Simulation summary

formula; functional; remark; thermodynamic threshold (T = 0 K) [eV]
gas-phase dissociative ionization e⁻ + AlMe2(tBu) → AlMe(tBu)⁺ + CH3 + 2 e⁻; B2GP-PLYP-D3(BJ)//ωB97X-D3(BJ); not checked against measurements; 9.38